Calculated properties

According to HSE06+D3(BJ), Ta incorporated on the vanadium sublattice in H<sub>2</sub>VO<sub>3</sub> [C2/c] (12.5% Ta doping) has a calculated energy of the lowest unoccupied state relative to the highest occupied state of 0.000 eV, a net μ<sub>spin</sub> per cell of 8 Bohr magnetons and a highest spin moment of any atom of 1.144 Bohr magnetons.
According to r²SCAN+rVV10, a neutral Cu vacancy (next to 3 Al and 6 Y) in YCuAl [P-62m] (27-atom cell, from the pure elements) has a formation energy E<sub>f</sub> of 1.02 eV.
According to r²SCAN+rVV10, a sheet of ordered Sb<sub>2</sub>Se<sub>0.5</sub>Te<sub>2.5</sub> has a calculated widest band gap in the vicinity of the Fermi level of 0.745 eV and a calculated energy of the lowest unoccupied state relative to the highest occupied state of 0.745 eV.
According to HSE12s, the (10-10) Hf<sub>2</sub>CuZn<sub>6</sub> surface [P-3m1] (9.2 Å thick layer) has a vacuum work function of 3.90 eV.
At the PET-MAD-S 1.6 (machine-learned potential) level, a neutral S vacancy defect (site 3 of 3) in NbW<sub>3</sub>S<sub>3</sub>Se<sub>5</sub> [Pm] (24-atom supercell, elemental reference states) (remark: doubtful: it includes the strain energy of another functional's geometry) shows a formation energy E<sub>f</sub> of 3.79 eV.
According to MS0, Li<sub>2</sub>RaGeTe<sub>3</sub>Se [Cm] has an electron effective mass of 0.37 m_e.
At the PBEsol level, PtTe<sub>5</sub> [Cmmm] shows a frequency of the lowest Γ-point optical mode (negative values denote imaginary frequencies) of 43.39 cm⁻¹.
According to PBEsol, a neutral Si vacancy defect (next to 4 Si, 2 Ti and 2 Zr) in ZrTiCu<sub>2</sub>Si<sub>4</sub> [P4mm] (32-atom supercell, elemental reference states) has a formation energy E<sub>f</sub> of 2.44 eV.